Calculated properties

cinnabar-type HgSe (P3221), Ir substituting for Hg, 1 in 12 by rev-vdW-DF2 -> substitution energy E_sub 0.92 eV
Ti2TaPt3 (No. 74), niobium atom occupying a titanium lattice site (NbTi) (next to 8 Pt, 2 Ta and 2 Ti), 1 out of 12 by PET-OMat-S (machine-learned potential) -> substitution energy E_sub 0.53 eV
ordered Ge0.6Si0.4 (No. 44), aluminum atom occupying a silicon lattice site (AlSi) (site 2 of 4), 1 out of 20 by r²SCAN+rVV10 (remark: doubtful: it includes the strain energy of another functional's geometry) -> substitution energy E_sub 0.45 eV
V6WGe (No. 200), manganese atom occupying a tungsten lattice site (Mn_W), 1 out of 4 by r2SCAN -> substitution energy E_sub -0.18 eV
ScZrIn (No. 194), lead atom occupying an indium lattice site (PbIn), 1 out of 12 by PET-OMAD-S (machine-learned potential) -> substitution energy E_sub -0.14 eV
Mg6YAg4 (P-6m2), Au substituting for Mg (4-fold site), 1 in 18 by MACE-MPA-0 (machine-learned potential) -> substitution energy E_sub -0.53 eV
AgIn3P2Te2 (No. 115), germanium atom occupying a phosphorus lattice site (GeP), 1 out of 8 by r²SCAN+SOC (remark: doubtful: it includes the strain energy of another functional's geometry) -> substitution energy E_sub 0.99 eV
BaMgPdAl (R3m), Pb substituting for Al, 1 in 8 by PBEsol -> substitution energy E_sub -0.03 eV
ScHfRuNi (F-43m), Co substituting for Ru, 1 in 8 by HSE06 -> substitution energy E_sub 1.62 eV
Cd2HgS3 (No. 1), copper atom occupying a cadmium lattice site (CuCd) (site 2 of 3), 1 out of 12 by PET-OMat-S (machine-learned potential) -> substitution energy E_sub 1.27 eV
Ga2AlPAs2 (No. 5), germanium atom occupying a gallium lattice site (GeGa) (next to 3 As and 1 P), 1 out of 12 by r2SCAN (remark: doubtful) -> substitution energy E_sub 1.73 eV
NaScAg2Cl6 (No. 146), gold atom occupying a silver lattice site (AuAg) (site 2 of 2), 1 out of 8 by HSE06 -> substitution energy E_sub 1.25 eV
Cd4Hg2S3Se3 (No. 25), phosphorus atom occupying a selenium lattice site (PSe) (site 1 of 3), 1 out of 6 by HSE06 (remark: doubtful: it includes the strain energy of another functional's geometry) -> substitution energy E_sub 2.65 eV
ordered PtSe1.2Te0.8 (No. 156), chlorine atom occupying a selenium lattice site (ClSe) (site 4 of 6), 1 out of 18 by r²SCAN+D3(BJ)-ATM (remark: doubtful: it includes the strain energy of another functional's geometry) -> substitution energy E_sub 0.24 eV
ordered MgSn0.5Si0.5P2 (No. 82), gallium atom occupying a tin lattice site (GaSn), 1 out of 8 by HSE06 -> substitution energy E_sub 0.74 eV
antimonselite (diantimony triselenide), chlorine atom occupying a selenium lattice site (ClSe) (3-fold site), 1 out of 24 by PET-MAD-S 1.6+D3(BJ) (machine-learned potential) -> substitution energy E_sub -0.68 eV
metacinnabar (mercury(II) sulfide), zirconium atom occupying a mercury lattice site (ZrHg), 1 out of 16 by HSE06 (remark: doubtful: it includes the strain energy of another functional's geometry) -> substitution energy E_sub -1.89 eV
titanium disulphide (No. 141), indium atom occupying a titanium lattice site (InTi), 1 out of 8 by MACE-MPA-0 (machine-learned potential) -> substitution energy E_sub 3.15 eV
NbIr (No. 51), molybdenum atom occupying a niobium lattice site (MoNb) (site 2 of 2), 1 out of 12 by r2SCAN -> substitution energy E_sub 0.45 eV
SnGe3Si10 (No. 160), indium atom occupying a germanium lattice site (InGe) (site 2 of 3), 1 out of 9 by optB88-vdW (remark: doubtful: it includes the strain energy of another functional's geometry) -> substitution energy E_sub 0.86 eV
iridium (No. 139), arsenic on a lattice site (AsIr), 1 out of 36 by PBEsol -> substitution energy E_sub 1.29 eV
ordered CuIn0.5Ga0.5Te2 (No. 121), cadmium atom occupying an indium lattice site (CdIn), 1 out of 4 by vdW-DF-C09 -> substitution energy E_sub 0.27 eV
TbCu4In (No. 216), zinc atom occupying a copper lattice site (ZnCu), 1 out of 16 by r2SCAN (remark: doubtful: it includes the strain energy of another functional's geometry) -> substitution energy E_sub 0.18 eV
D022 VAl$_3$, bismuth atom occupying an aluminum lattice site (site 1 of 2), 1 out of 27 by r2SCAN -> substitution energy E_sub 3.44 eV
beta-selenious anhydride, silver atom occupying a selenium lattice site (AgSe) (site 2 of 2), 1 out of 8 by SevenNet-0 (machine-learned potential) (remark: doubtful: it includes the strain energy of another functional's geometry) -> substitution energy E_sub 2.09 eV
2H-BaNiO3 (P63/mmc), Nb substituting for Ni, 1 in 6 by r²SCAN+rVV10 -> substitution energy E_sub -5.39 eV
La6As2P3Se (P-1), Si substituting for As, 1 in 6 by LDA (remark: doubtful: it includes the strain energy of another functional's geometry) -> substitution energy E_sub 2.33 eV
ordered Sn0.4Ge0.6S0.2Se0.8 (No. 8), thallium atom occupying a tin lattice site (TlSn) (next to 6 Se), 1 out of 6 by HSE06 (remark: doubtful: it includes the strain energy of another functional's geometry) -> substitution energy E_sub -0.08 eV
alpha-molybdenum diboride (No. 191), gallium atom occupying a molybdenum lattice site (GaMo), 1 out of 8 by PBEsol -> substitution energy E_sub 2.89 eV
indium monoantimonide-IV (No. 63), niobium atom occupying an indium lattice site (NbIn) (site 1 of 2), 1 out of 12 by SG4 (remark: doubtful: it includes the strain energy of another functional's geometry) -> substitution energy E_sub 1.07 eV
BaLa2ZnO5 (No. 140), gold atom occupying a zinc lattice site (AuZn), 1 out of 4 by r²SCAN+D3(BJ)-ATM -> substitution energy E_sub 4.45 eV
Rh2PtAl (No. 119), indium atom occupying an aluminum lattice site (InAl), 1 out of 8 by PET-OMAD-S (machine-learned potential) -> substitution energy E_sub 1.46 eV